When the etch reaction ScF3(s) + 2 HBr(g) → ScFBr2(g) + 2 HF(g) of bulk ScF3 crystal in Pm-3m is calculated with HSE06-D3(BJ)//r²SCAN+rVV10 (remark: only r2SCAN+rVV10 has a lab check's verdict), the overall reaction energy per atom removed is 3.74 eV. When the reaction Hf* + 4 Cl* + Hacac(g) → Hf vacancy + HfCl3(acac)(g) + HCl(g) at a top Hf atom (originally bonded to 4 O and 3 Cl) on surface-chlorinated monoclinic HfO2(-111) (Cl coverage: 9.2 atoms/nm²) (1.31 nm² cell) is calculated with rev-vdW-DF2//r²SCAN+rVV10 (remark: r2SCAN+rVV10 missed its lab check on which materials etch; includes the strain of a crowded layer; may include a rearrangement of the surface), the overall reaction energy per atom removed is 0.44 eV. When the etch reaction ZrF4(s) + PMe3(g) → ZrF4(PMe3)(g) of bulk ZrF4 crystal in C2/c is calculated with rev-vdW-DF2//r²SCAN+rVV10 (remark: only r2SCAN+rVV10 has a lab check's verdict), the overall reaction energy per atom removed is 1.10 eV. When the reaction Ga* + 3 F* + 2 NMe3(g) → Ga vacancy + GaF3(NMe3)2(g) at a top Ga atom (originally bonded to 3 F and 2 O) on fluorinated β-Ga2O3 (010) surface with an F coverage of 11.6 nm⁻² (1.37 nm² cell) is calculated with r²SCAN+rVV10 (remark: not checked against measurements; the surface is metastable, as it has a lower form), the overall reaction energy per atom removed is 1.77 eV. When the reaction Al* + 3 F* + Hacac(g) → Al vacancy + AlF2(acac)(g) + HF(g) at a top Al atom (originally bonded to 5 F) on (11-20) facet of α-AlF3 (1.39 nm² cell) is calculated with r²SCAN+rVV10 (remark: this method missed its lab check on which materials etch), the overall reaction energy per atom removed is 3.09 eV. We ran RPBE//r²SCAN+rVV10 on the reaction Hf* + 4 F* + 2 HNMe2(g) → Hf vacancy + HfF2(NMe2)2(g) + 2 HF(g) at a top Hf atom (originally bonded to already come out onto the surface, 6.3 Å from its site, and has 6 F) on fluorinated m-HfO2(-111) with 18.3 F/nm² (in a rebuilt form of the surface, 1.31 nm² cell) (remark: r2SCAN+rVV10 missed its lab check on which materials etch; the surface has many rebuilt forms, and lower ones may exist; the surface is metastable, as it has a lower form) and found that its overall reaction energy per atom removed is 3.48 eV. When the etch reaction InF3(s) + 3 C2H6(g) → In(C2H5)3(g) + 3 HF(g) of bulk InF3 crystal in R-3c is calculated with RPBE//r²SCAN+rVV10 (remark: only r2SCAN+rVV10 has a lab check's verdict), the overall reaction energy per atom removed is 4.89 eV. We ran RPBE//r²SCAN+rVV10 on the reaction Al* + 3 F* + 2 Ga(NMe2)3(g) → Al vacancy + AlF(NMe2)2(g) + 2 GaF(NMe2)2(g) at a top Al atom (originally bonded to 3 F and 3 O) on (0001) surface of fluorinated α-Al2O3, 10.2 F atoms/nm² (in a rebuilt form of the surface, 1.37 nm² cell) (remark: r2SCAN+rVV10 missed its lab check on which materials etch; the starting site has a lower form; the surface has many rebuilt forms, and lower ones may exist) and found that its overall reaction energy per atom removed is 3.13 eV. When the reaction Sn* + 4 F* + 2 CH4(g) → Sn vacancy + SnF2(CH3)2(g) + 2 HF(g) at a top Sn atom (originally bonded to 6 F) on SnF4(001) (1.65 nm² cell) is calculated with rev-vdW-DF2//r²SCAN+rVV10 (remark: r2SCAN+rVV10 missed its lab check on which materials etch), the overall reaction energy per atom removed is 4.18 eV. We ran HSE06-D3(BJ)//r²SCAN+rVV10 on the reaction Zn* + 2 HCl(g) + PEt3(g) → Zn vacancy holding 2 H + ZnCl2(PEt3)(g) at a top Zn atom (originally bonded to 3 O) on bare (10-10) face of hexagonal wurtzite ZnO (1.34 nm² cell) (remark: not checked against measurements) and found that its overall reaction energy per atom removed is -2.45 eV. When the etch reaction ZnF2(s) + HNMe2(g) → ZnF(NMe2)(g) + HF(g) of bulk ZnF2 crystal in P42/mnm is calculated with HSE06-D3(BJ)//r²SCAN+rVV10 (remark: only r2SCAN+rVV10 has a lab check's verdict), the overall reaction energy per atom removed is 3.12 eV. We ran HSE06-D3(BJ)//r²SCAN+rVV10 on the reaction Mg* + 2 Cl* + Hacnac(g) → Mg vacancy + MgCl(acnac)(g) + HCl(g) (acnac = 4-iminopent-2-en-2-olate) at a top Mg atom (originally bonded to 5 Cl) on MgCl2(10-14) (1.56 nm² cell) (remark: r2SCAN+rVV10 missed its lab check on which materials etch) and found that its overall reaction energy per atom removed is 3.04 eV. When the reaction Zr* + 4 F* + 2 SiCl4(g) → Zr vacancy + ZrF2Cl2(g) + 2 SiFCl3(g) at a top Zr atom (originally bonded to 6 F) on β-ZrF4(100) (1.54 nm² cell) is calculated with ωB97M-V//r²SCAN+rVV10 (remark: r2SCAN+rVV10 missed its lab check on which materials etch), the overall reaction energy per atom removed is 2.88 eV. We ran HSE06-D3(BJ)//r²SCAN+rVV10 on the etch reaction HfF4(s) + TMEDA(g) → HfF4(TMEDA)(g) (TMEDA = tetramethylethylenediamine) of bulk HfF4 crystal in C2/c (remark: only r2SCAN+rVV10 has a lab check's verdict) and found that its overall reaction energy per atom removed is 0.46 eV. When the etch reaction AgCl(s) + CH4(g) → Ag(CH3)(g) + HCl(g) of bulk AgCl crystal in Fm-3m is calculated with r²SCAN+rVV10, the overall reaction energy per atom removed is 3.99 eV. We ran ωB97M-V//r²SCAN+rVV10 on the etch reaction LaCl3(s) + HI(g) → LaCl2I(g) + HCl(g) of bulk LaCl3 in P63/m (remark: only r2SCAN+rVV10 has a lab check's verdict) and found that its overall reaction energy per atom removed is 3.82 eV.